Calculated properties

| crystal | symmetry | system | functional | computed band gap E$_g$ [eV] |
|---|---|---|---|---|
| Ba4PoTe3 | Pm-3m | - | DFT-r2SCAN | 1.95 |
| trigonal InSnSb | No. 156 | lattice fixed to that of AuSnSb | SCAN+rVV10 | 0.00 |
| monoclinic Cs2F4InRb | P2/m | - | SCAN | 3.61 |
| triclinic Al$_2$Sn$_3$SiO$_{11}$ | No. 1 | - | DD-r²SCANH | 4.24 |
| orthorhombic GaAsO$_4$ | No. 65 | - | TPSSh | 2.01 |
| YScF6 | Fm-3m | on the lattice of YGaF6 | SCAN | 8.15 |
| In2AlN3 | P3m1 | -1% uniaxial strain along [0001] | DFT-HSE06 | 1.43 |
| LaInO | P4/nmm | - | WC | 0.00 |
| hexagonal ordered Mo$_{0.25}$W$_{0.75}$Te$_2$ | No. 187 | - | DFT-HSE06 | 1.41 |
| rhombohedral Pb$_2$TeI$_2$ | No. 166 | - | LDA (VWN)+SOC | 0.81 |
| Mg3SnTe4 | I-42m | - | DFT-PBEsol | 0.93 |
| tetragonal Tl$_2$BiOF$_5$ | No. 107 | lattice fixed to that of Cs$_2$BiOF$_5$ | DFT-HSE06 | 3.90 |
| orthorhombic BaAl$_2$Se$_2$Te$_2$ | No. 66 | ε_[100] = -1%, uniaxial | r²SCAN+D4+SOC | 2.43 |
| orthorhombic KAu$_2$ | No. 74 | - | r²SCAN+SOC | 0.00 |
| rhombohedral Mg$_2$CdTeO$_6$ | No. 146 | - | r²SCAN-L | 2.23 |
| hexagonal Cu$_3$Ag$_3$Al$_2$ | No. 189 | - | DFT-HSE06 | 0.00 |